{"compound": "amorphous In-Ga-Zn-O (In:Ga:Zn = 5:1:6)", "system": "In atom (bonded to 6 O; 3.92 Å from the defect) at an O vacancy (charge 0; the missing O was bonded to 1 In and 3 Zn; nearest metals In at 1.5 Å, Zn at 1.5 Å, Zn at 2.4 Å, Zn at 2.9 Å and In at 3.5 Å)", "method": "r²SCAN", "remark": "such values missed their lab check, which had only other elements; a learned potential made the glass; it may ionize in a larger cell; the sign means little, as η is near 1", "¹¹⁵In quadrupolar coupling constant C_Q [MHz]": -191, "asymmetry parameter of the nuclear quadrupole interaction": 0.94}
{"compound": "Pd5B2", "space_group": "C2/c", "system": "r2SCAN-optimized geometry with lattice parameters b < c < a", "method": "HSE06 + Boltzmann transport with a constant mean free path", "remark": "not checked against measurements", "Δρ⊥/ρ0 (orbital, averaged over three axes, Bλ = 100 T·nm) [%]": 2.7, "Δρ⊥/ρ0 (orbital, averaged over three axes, Bλ = 1000 T·nm) [%]": 58, "orbital Δρ/ρ (B ∥ I, three-axis average, Bℓ = 100 T nm) [%]": 1.4, "orbital Δρ/ρ (B ∥ I, three-axis average, Bℓ = 1000 T nm) [%]": 26}
{"compound": "zinc-blende BP", "system": "Ta substituting for B, Δμi = 0 for all elements, relative to the elemental phases", "method": "rev-vdW-DF2 with HSE06 band edges", "remark": "not converged with the cell's size; not checked against measurements", "formation energy with the Fermi level at midgap [eV]": 5.97, "favored charge state for the Fermi level at the gap center [e]": 0.00}
{"compound": "trimethylsilylated α-cristobalite SiO2(101) with 2.4 OSiMe3 and 2.4 OH per nm²", "system": "etch step (*O)Si(CH3)3 + HF(g) → (*O)SiF(CH3)2 + CH4(g) (HF replacing CH3), lateral cell area of 1.63 nm²", "method": "HSE06-D3(BJ)//r²SCAN+rVV10", "remark": "r2SCAN+rVV10 missed its lab check on barriers", "intrinsic barrier from the adsorbed state [eV]": 1.71, "transition-state energy relative to the separated reactants [eV]": 1.37, "backward barrier from the adsorbed product state [eV]": 3.20}